First-principles data

- magnesium sesquicarbide (space group C2/m, monoclinic): HSEsol computed band gap 2.27 eV
- NbSeS (space group R-3m, rhombohedral), 4 + 4 superlattice: r2SCAN+D3(BJ) density 5.376 g/cm³, mean distance to the nearest neighbour 2.534 Å, lattice constant a 3.415 Å, lattice constant c 74.83 Å, mean distance from S to its 3 nearest neighbours 2.481 Å, mean distance from Se to its 3 nearest neighbours 2.588 Å
- Cr2Co (space group Fd-3m, cubic): LDA+SOC computed band gap 0.00 eV
- MnSeTe, nanosheet, two layers, parallel, Se over Te: HSE06 density of states within about 0.2 eV of the Fermi level 0.332 states/eV per atom, spin polarisation near the Fermi level 72.92 %, largest spin moment on one atom 3.863 μB
- MgTiIrZn (space group F-43m, cubic): HSE06 density of states within about 0.4 eV of the Fermi level 0.530 states/eV per atom
- FeCo4ZnGa2 (space group P4/mmm, tetragonal): HISS computed band gap 0.00 eV
- scheelite yttrium niobate: mBEEF onset of strong absorption (10 per μm) 4.697 eV, reflectance at 589 nm 14.22 %, refractive index at 589 nm 2.211, extinction coefficient at 589 nm 0.000, refractive index at 193 nm 2.402, extinction coefficient at 193 nm 0.761
- Co2ZnSi (space group P4/mmm, tetragonal): MS1 density of states within about 0.4 eV of the Fermi level 0.462 states/eV per atom